First-principles data

According to SOGGA11, SnSi7 in P21/m has a D(E) averaged from about 0.4 eV below to about 0.4 eV above E$_F$ of 0.149 states/eV per atom.
According to r²SCAN, ordered Ba$_{0.5}$Sr$_{1.5}$Zn$_4$AlSn$_3$ in Fmm2 has a mean Sr–neighbor distance (16 nearest neighbors) of 3.559 Å.